DFT results

With ωB97M-V//ωB97X-D3(BJ), we obtain for gaseous ZrCl4(thf) (name: tetrachloro(tetrahydrofuran)zirconium) (remark: not checked against measurements) an IP_vert of 10.84 eV, an adiabatic ionization energy (AIE) of 9.65 eV, an EA_v of 0.76 eV, an electron affinity (adiabatic) of 1.26 eV and an anion VDE of 1.62 eV.